crystal, symmetry, system, functional, average nearest-neighbor outward relaxation at the defect site [Å], maximum atomic displacement in the host lattice [Å]
S4Se4Sn3Ti, P3m1, "neutral vacancy on the Se sublattice (site 3 of 4), 36-atom host supercell", PBE+D3(BJ), 0.005, 0.648
Mo2S3Se, Pm, "neutral S vacancy (site 1 of 3), 36-atom cell", r²SCAN+D3(BJ), -0.011, 0.091
Ga8PAs6Sb, Pmm2, "neutral P-on-As antisite (site 3 of 3), 32-atom cell", PBEsol, -0.071, 0.072
MoN4TaW2, P3m1, "neutral Mo-on-W antisite (site 1 of 2), 32-atom host supercell", PBE, 0.017, 0.018
Sc4InN5, I4/m, "neutral Sc vacancy, 30-atom cell", PBEsol, 0.157, 0.163
CdO3Zn2, Cmc21, "neutral vacancy on the Cd sublattice, 24-atom host supercell", r2SCAN, 0.118, 0.414
δ-Al3Pd2, -, "neutral vacancy on the Al sublattice (11-fold site), 30-atom host supercell", PBEsol, -0.029, 0.106
InAl2P3, Imm2, "neutral P vacancy (next to 2 Al and 2 In), 30-atom cell", PBEsol, -0.213, 0.482